Calculated properties

Compound, System, Method, Remark, Result
"aqueous conversion of [Fe(C2H6O7P2)(OH)(H2O)3] (octahedral, sextet, ligand bound by 2 phosphoryl O, protonated at alcohol O and phosphoryl O ×2) to [Fe(C2H6O7P2)(OH)(H2O)2] (octahedral, sextet, ligand bound by 1 alcohol OH and 2 phosphoryl O, protonated at coordinated alcohol O and phosphoryl O ×2)", "balanced by liquid water; ligand, in any protonation state: 1-hydroxyethane-1,1-diphosphonate", ωB97M-V/SMD//B3LYP-D4 with no outer waters, not checked against measurements, standard Gibbs free energy change at 25 °C 3.0 kJ/mol
clean Cu(111), "reaction Hacac → C5H7O2* + H* (by C-H scission; Hacac = acetylacetone (enol)), at a gas pressure of 10 Pa, in a 0.88 nm² simulation cell", transition-state theory on optB88-vdW//r²SCAN+rVV10, r2SCAN+rVV10 missed its lab check on sticking probabilities; assumes that the H is carried off, "log10 of the site-normalised net rate (s⁻¹) at 150 °C, parallel reactions not considered -6.2; log10 of the site-normalised net rate (s⁻¹) at 250 °C, parallel reactions not considered -5.2; log10 of the site-normalised net rate (s⁻¹) at 350 °C, parallel reactions not considered -4.6; log10 of the site-normalised net rate (s⁻¹) at 450 °C, parallel reactions not considered -4.0"